## Si vacancy near the interface of HfO2/SiO2 on Si0.75Ge0.25(001) strained to Si, 7.3 Å into the Si0.75Ge0.25 from interface 1, the upper (001) face of Si0.75Ge0.25 against SiO2, at a site bonded to 2 Ge + 2 Si
TASK results
remark: one site in one model; one charge is only metastable; not converged with the cell's size; a charge may be bound only by the small cell; an unsure charge correction; the same calculation in HSE06 missed its lab check
trap energy E_T − E_V for the 0/-4 transition, with respect to the Si0.75Ge0.25 valence band: -0.12 eV
trap energy E_T − E_V for the -2/-4 transition, with respect to the Si0.75Ge0.25 valence band: -0.75 eV

## a Ge vacancy near the interface of pseudomorphic Si0.75Ge0.25 on Si(001), 7.6 Å into the Si0.75Ge0.25 from interface 1, at a site bonded to 2 Ge + 2 Si
TASK results
remark: one site in one model; a nearby site is lower; a lower state of another sort isn't counted; the same calculation in HSE06 missed its lab check
trap energy E_T − E_V for the -1/-2 transition, with respect to the Si0.75Ge0.25 valence band: 0.34 eV

## interstitial H near the interface of SiO2 on Si0.75Ge0.25(001) strained to Si, 1.9 Å into the amorphous SiO2 from interface 2, bonded to 1 O at charge +1, bonded to 1 Si at charge -1
DFT-HSE06 results
remark: one site in one model; a metastable level; a lower state of another sort isn't counted; the H stays a proton, with its electrons on the stack's own atoms; its depth differs with its charge; this method missed its lab check
trap energy E_T − E_V for the 0/-1 transition, with respect to the Si0.75Ge0.25 valence band: 0.50 eV
trap depth below the Si0.75Ge0.25 conduction band edge, 0/-1 transition: 0.42 eV
(0/-1) charge transition level above the a-SiO2 VBM: 4.77 eV
trap depth below the conduction band of amorphous SiO2, 0/-1 transition: 2.70 eV